crystal & symmetry & system & method & change of the net moment by a vacancy [μB] \\
\hline
Cd4ZnS5 & I-4 & neutral Cd vacancy (VCd) & r²SCAN+rVV10 & 0.00 \\